When K3AlGe2Ta4O17 (C2/m, no. 12) is calculated with HSE06, the theoretical direct gap Eg^dir is 3.95 eV. When B2S2O9 (C2, no. 5) is calculated with r²SCAN+rVV10, the bulk modulus B is 42 GPa. We ran r²SCAN+U+rVV10 on CrNbO5 (C2) and found that its magnetic moment is 0.00 Bohr magnetons per atom. When NbAgO4 (P-1, no. 2) is calculated with r²SCAN, the enthalpy of formation is -1.67 eV/atom. We ran r²SCAN+rVV10 on NiMg2P2 (P6_3/mmc, no. 194) and found that its magnetic moment is 0.08 Bohr magnetons per atom. When PtSbPS4 (P21/m) is calculated with r²SCAN+rVV10, the theoretical bandgap is 0.31 eV. We ran r²SCAN on ScSr3As3 (Pnma, no. 62) and found that its enthalpy of formation is -1.44 eV/atom. When PdCo2 (0001) (P-3m1, no. 164) is calculated with r²SCAN, the surface formation energy is 1.64 J/m2. When Mn5AgAs2 (I4/mmm) is calculated with r²SCAN+rVV10, the ρ is 7.13 g cm⁻³, the ΔE vs. competing phases is 162 meV per atom, the E_coh per atom is 3.45 eV/atom and the DOS at the Fermi level is 0.49 per eV per atom. When La2Te2O12S2 (P2_1/c, no. 14) is calculated with r²SCAN+rVV10, the enthalpy of formation is -2.12 eV/atom. We ran r²SCAN on Sn3Ge5 (I-42m) and found that its magnetic moment is 0.00 Bohr magnetons per atom. We ran r²SCAN on OsBa2C2 (I4/mmm, no. 139) and found that its magnetic moment is 0.00 Bohr magnetons per atom. We ran r²SCAN+rVV10 on Ir2CrO7 (P-1, no. 2) and found that its maximum magnetic moment on an individual atom is 0.87 μB, its Js is 0.05 T and its absolute value of the spin polarization at EF is 21 %. We ran r²SCAN on cubic VBaO3 and found that its magnetic moment is 0.20 Bohr magnetons per atom. We ran r²SCAN on Tl3LuCd4Zn6Mn2Sc2S18 (P2/m) and found that its bulk modulus B is 62 GPa. We ran r²SCAN on Ta3LiK2O9 (Pbam, no. 55) and found that its enthalpy of formation is -2.91 eV/atom.